First-principles data

Tl2CdSiS4 in I-42m
functional: DFT (PBEsol)
theoretical smallest direct gap: 0.912 eV

Mg2ZnBN3 in P6_3/mmc
functional: r2SCAN meta-GGA
theoretical smallest direct gap: 1.271 eV

CoAsO4 in C2/m
functional: r2SCAN+rVV10
remark: doubtful: two programs disagree under rev-vdW-DF2
theoretical smallest direct gap: 1.955 eV

C2ClNO in P-1
functional: evGW0@r2SCAN
theoretical smallest direct gap: 7.355 eV

C26H8Br2F14N2O4 in P-1
functional: HSE06+D3
theoretical smallest direct gap: 2.577 eV

3R-Lu2CCl2, external pressure of 2 GPa
functional: HSE06+D3
theoretical smallest direct gap: 1.863 eV
hole mass (harmonic mean over directions): 0.892 m_e

FeSi2 in Cmce
functional: r2SCAN+rVV10
theoretical smallest direct gap: 1.043 eV
observed: smallest direct gap 0.87 eV (β, 77 K, optical measurements)

KHS in Pmc2_1
functional: HSE06 hybrid DFT
theoretical smallest direct gap: 4.142 eV

GeAsSe in Pnna, uniaxially strained by +3% along [100]
functional: TPSSh
theoretical smallest direct gap: 2.218 eV

RbAgC2 in P4_2/mmc
functional: WC
theoretical smallest direct gap: 2.753 eV

Pb2CdSnTe4 in R3m, -1% uniaxial strain along [0001]
functional: GW (G0W0@PBE)
theoretical smallest direct gap: 0.824 eV

InGaAl4Bi2Sb4 in Cm
functional: r2SCAN meta-GGA
theoretical smallest direct gap: 0.336 eV